Calculated properties

Calculations on W on Hf's site next to interstitial H in monoclinic HfO2 [P21/c] (charge -1, spin 1, about C1 symmetry, nucleus: W with 1 H at 1.64 Å and 7 O at 2.01 to 2.67 Å, part of the defect and with the most spin) with PBEsol on HSE06 geometries (remark: transition-metal guests' couplings missed their lab check; much of the isotropic part may be the PAW potential's error; the PAW potential made test molecules' isotropic parts too large; the orbital term is left out, and may be large; the isotropic part lacks core polarization) yield a ¹⁸³W Fermi contact coupling a_iso of -93.2 MHz.
Calculations on the aqueous half-reaction [Sn(C6H5O7)(OH)3]²⁻ + 2 H⁺ + 2 e⁻ ⇌ [Sn(C6H4O7)(H2O)]²⁻ + 2 H2O (ligand, in any protonation state: citrate) with ωB97M-V/SMD//B3LYP-D4 with 12 explicit outer waters (remark: the method's mean absolute error on like measurements is 0.19 V) yield a standard electrode potential vs SHE of 0.12 V.
With LAK on r²SCAN geometries, we obtain for an O atom (bonded to 3 Ga; 2.59 Å from the defect) at interstitial H (charge +1; as a hydroxyl; nearest metals Ga at 2.3 Å, Ga at 2.7 Å, In at 2.7 Å, Ga at 2.8 Å and Ga at 2.9 Å) in a-InGaO (In:Ga = 1:2) (remark: such values missed their lab check; a learned potential made the glass; includes a lasting rearrangement of the glass) a ¹⁷O C_Q of 4.03 MHz.
With r²SCAN+rVV10//rev-vdW-DF2, we obtain for the dissociation step H₂(a) → 2 H(a) over Rh(111) with an adlayer of 4.0 CHC per nm² (1.01 nm² cell) (remark: the same calculation in rev-vdW-DF2 missed its lab check on clean surfaces' barriers; the surface itself rearranges; the slab's lower magnetic state isn't used; the top lies below the separated reactants or products) a reverse barrier referenced to the products adsorbed separately of 0.80 eV, an ETS − E(gas-phase reactant) of -0.46 eV and a change in transition-state energy from the clean surface, with both energies relative to the gas of 0.18 eV.
Calculations on densified a-SiO₂ with one extra Mo atom (Fermi level at mid-gap) with DD-PBE0 on r²SCAN geometries (remark: not checked against measurements; the glass is a bond-switching model) yield a charge state with the lowest formation energy of 2 e.
Calculations on the reaction Mo((CH3)3CN)2(N(CH3)2)2* → Mo(CH3C(CH2)(CH3)N)((CH3)3CN)(N(CH3)2)2* + H* on Mo(110) precovered with 2.3 (CH3)3CN per nm² (1.75 nm² cell) with harmonic transition-state theory on RPBE//rev-vdW-DF2 (remark: may be too fast, as any rise to the separated fragments isn't counted; the reactant is unbound in this method, so this means little) yield a log10(k1/s⁻¹), forward step, T = 200 °C of 3.1, a log10(k1/s⁻¹), forward step, T = 300 °C of 4.9 and a log10(k1/s⁻¹), forward step, T = 400 °C of 6.2.
With HSE06, we obtain for an O vacancy near the o-Hf₀.₅Zr₀.₅O₂(100)/a-Al₂O₃ interface (3.3 Å into the orthorhombic Hf0.5Zr0.5O2 from interface 1, at a site bonded to 1 Hf + 2 Zr) (remark: one site in one model; this method missed its lab check) an ε_vert(+1 → 0) − E_VBM(orthorhombic Hf₀.₅Zr₀.₅O₂) of 5.20 eV, a reorganisation energy released in charge state 0 after vertical charge transition from +1 of 0.92 eV, an ε_vert(0 → +1) − E_VBM(orthorhombic Hf₀.₅Zr₀.₅O₂) of 3.29 eV, a reorganisation energy released in charge state +1 after vertical charge transition from 0 of 0.99 eV and a ΔQ (+1/0) of 3.3 amu^½ Å.
Calculations on the ligand-exchange pathway from TaF₅ + SiCl(CH₃)₃ to TaClF₄ + SiF(CH₃)₃ in the gas phase with ωB97M-V//ωB97X-D3(BJ) (remark: not checked against measurements) yield an enthalpy of activation at 298 K (singlet pathway, from separated reactants) of 21.3 kJ mol⁻¹.
With HSE06 on r²SCAN geometries, we obtain for a single Ga interstitial in amorphous SiO₂ containing one OH group for every six Si atoms (charge 0, mean over cells' lowest sites) (remark: not checked against measurements; the glass is a bond-switching model) a solution energy referenced to the isolated Ga atom of -0.66 eV.
With r2SCAN, we obtain for the 11 O atoms (those within 4 Å of the defect) at an O vacancy (charge +2; the missing O was bonded to 2 In and 2 Zn; nearest metals Zn at 1.7 Å, In at 2.2 Å, In at 2.3 Å, Zn at 2.9 Å and Zn at 3.2 Å) in a-InZnO (In:Zn = 1:2) (remark: not checked against measurements; a learned potential made the glass; without the cell's charged background, about 0.2 eV higher per unit of positive charge) a site-averaged initial-state O 1s CLBE shift relative to the same sites without the defect of 0.05 eV.
Calculations on HBr-covered hexagonal La₂O₃(0001) (11.6 HBr per nm², starting from the bare surface) (1.20 nm² cell) with r²SCAN+rVV10 (remark: a rebuilt layer, which a real surface needn't reach; from a provisional projection) yield an arithmetic mean of the H-O ICOHP over added H atoms bonded to 1 O of -9.28 eV and a ⟨ICOBI⟩(H–O), added H, CN_O = 1 of 0.78.
Calculations on the (Fᵢ–B_Si) defect complex in 4H-SiC (4H polytype, charge -1, spin 1/2, on the quasi-cubic site of Si, about C1 symmetry, nucleus: Si with 4 C at 1.83 to 1.89 Å, 4.29 Å from the atom with the most spin) with DD-PBE0 on HSE06 geometries (remark: this charge is never the stable one) yield a spin density integrated over the atom's Voronoi cell of 0.015 electrons.
Calculations on the transition state of the gas-phase abstraction WH2Cp2 + F → WHCp2 + HF (doublet path) with ωB97X-D3(BJ) yield an imaginary-mode wavenumber (magnitude) of 758 cm⁻¹, a d(W–F) of the additional bond between the reactants of 2.69 Å, a MBO of the extra W–F bond between the two reactants of 0.33, a Hirshfeld charge of the first reactant fragment of 0.43 e and a net spin population (α − β) on the first reactant moiety of 0.84.
With DD-PBE0 on HSE06 geometries, we obtain for Ag_Al in Al1 N1 (charge +1, spin 3/2, about C3v symmetry, nucleus: Ag with 4 N at 2.12 to 2.13 Å, part of the defect and with the most spin) a spin density integrated over the atom's Voronoi cell of 0.563 electrons.
Calculations on the surface reaction TaI₅* + Al* ⟶ TaI₄* + AlI* over Al-terminated Al₃Ta(110) with 17.2 nm⁻² of preadsorbed Al (1.4 nm² cell) with harmonic transition-state theory on r²SCAN+rVV10//rev-vdW-DF2 (remark: the same calculation in rev-vdW-DF2 missed its lab check on clean surfaces' barriers; the surface itself rearranges; close to its periodic image, so may depend on the cell's size; the barrier may be too low, as DFT didn't follow the whole path; a lower minimum lies just before the saddle; DFT didn't follow the whole path; may be too fast, as any rise to the separated fragments isn't counted) yield a log10 of the forward rate constant in s⁻¹ at 200 °C, per site at unit coverages of 10.7, a log10 of the forward rate constant in s⁻¹ at 300 °C, per site at unit coverages of 11.0 and a log10 of the forward rate constant in s⁻¹ at 400 °C, per site at unit coverages of 11.3.
With rev-vdW-DF2//r²SCAN+rVV10, we obtain for the reaction Ag* + Cl* + H(Me2amd)(g) → Ag vacancy + Ag(Me2amd)(g) + HCl(g) (Me2amd = N,N'-dimethylacetamidinate) at a top Ag atom (originally bonded to 4 Cl) on AgCl(100) (1.81 nm² cell) (remark: r2SCAN+rVV10 missed its lab check on which materials etch; the whole slab distorted, so it may not be the real surface) an overall reaction energy per atom removed of 3.39 eV.